Formula; Symmetry; System; Functional; Remark; Result; lab value
Cu(100)/CoSb₃(110) stack; -; -; r2SCAN+rVV10 with HSE06 band edges; this method failed a lab check: a barrier's change between two metals on one substrate; "electron barrier 0.694 eV; hole barrier 0.0996 eV"; -
Fm-3m Cu(111) on F-43m GaP(111)B; -; -; r2SCAN+rVV10 with HSE06 band edges; this method failed a lab check: a barrier's change between two metals on one substrate; "electron barrier 1.33 eV; hole barrier 0.884 eV"; "Cu on GaP: Schottky barrier for electrons = 1.2 eV (300 K, n-type; average where reported values spread)"
Ti₅Ge₃ in contact with Si(110); -; -; DFT (r2SCAN); -; interface energy 0.0452 J/m²; -
A15 W(100) on InTaO₄(010); -; -; r2SCAN+rVV10; -; "shortest distance across 2.06 Å; interface dipole 0.204 eV"; -
ZrS₂/Mo₀.₂₅W₀.₇₅S₂ vdW heterojunction; -; -; r2SCAN+rVV10 with HSE06 band edges; -; electron barrier from the lower sheet into the upper -1.06 eV; -
hexagonal Hf₃SiC₂; No. 194; -; DFT (r2SCAN); -; net moment 0.00 μB/atom; -
Sc6In2O; P-3m1; -; DFT (r2SCAN); -; volume 20.1 Å³/atom; -
SrBi₂Ta₂O₉(100) on cubic C(100), coincidence cell 2; -; -; r2SCAN+rVV10; -; shortest distance across 1.23 Å; -
Ru(0001) on BP(110); -; -; r2SCAN+rVV10; this method failed a lab check: work of separation; work of separation 3.44 J/m²; -
Ir(100) on ZrSi₂(010), coincidence cell 2; -; -; r2SCAN+rVV10; -; "work of separation 6.23 J/m²; shortest distance across 2.42 Å; contact potential 1.59 eV"; -
Eu in contact with Ge(100); -; -; DFT (r2SCAN); -; interface energy -1.93 J/m²; -
P-3m1 HfS2(0001) on Fm-3m ZrO2(111); -; -; r2SCAN+rVV10 with HSE06 band edges; -; "valence offset (film less substrate) 0.514 eV; conduction offset (film less substrate) -2.63 eV"; -
Gd₃Si₅ in contact with InAs(100); -; -; r2SCAN with HSE06 band edges; "this method failed a lab check: a barrier's change between two contacts on one III–V crystal; this method failed a lab check: a barrier's change between two nitrides or other such compounds on Si or Ge; 4f levels left out"; "electron barrier -0.703 eV; hole barrier 0.952 eV"; -
CdCl₂(0001) on SiS₂(110); -; -; r2SCAN+rVV10; -; "work of separation 0.125 J/m²; shortest distance across 3.28 Å; interface dipole 0.0263 eV"; -
rhombohedral Ba₃LaN₂Br; No. 160; -; r2SCAN+rVV10; -; "density 5.31 g/cm³; energy above competing phases 105 meV/atom; cohesive energy 4.34 eV/atom; states at Fermi level 0.41 per eV per atom"; -
BaMoO₃(100)/Li₃Sb(100) stack, coincidence cell 2; -; -; r2SCAN+rVV10 with HSE06 band edges; this method failed a lab check: a barrier's change between two metals on one substrate; "electron barrier 1.02 eV; hole barrier 0.00810 eV"; -
cubic LuGa₃; No. 221; partner: Mg(0001); DFT (r2SCAN); -; work of adhesion to Mg(0001) by r2SCAN 1.47 J/m²; -
Be on amorphous HfSiO₄; -; -; DFT (r2SCAN); a learned potential made the glass; "work function of the parted electrode 4.25 eV; unrelaxed work of separation 1.97 J/m²"; -
SrSe(100) on a LaOS(201) substrate; -; -; r2SCAN+rVV10 with HSE06 band edges; -; "valence offset (film less substrate) -0.173 eV; conduction offset (film less substrate) 0.254 eV"; -
KZnF₃(100) on a BaSrTi₂O₆(110) [perovskite (100)] substrate; -; -; r2SCAN+rVV10 with HSE06 band edges; -; "valence offset (film less substrate) -2.03 eV; conduction offset (film less substrate) 1.05 eV"; -
tetragonal K₂Fe₂SiO₆; No. 78; -; r2SCAN+U; -; "density 2.88 g/cm³; energy above competing phases 22 meV/atom"; -
Cr₅B₃(101) on ZnP₂(001); -; -; r2SCAN+rVV10; -; "shortest distance across 2.13 Å; interface dipole 0.324 eV"; -
Ti in contact with BP(110); -; -; DFT (r2SCAN); -; interface energy -0.204 J/m²; -
Mg₃Sr on amorphous HfSiO₄; -; -; DFT (r2SCAN); "a learned potential made the glass; this method failed a lab check: effective work function on HfO₂"; effective work function 3.68 eV; -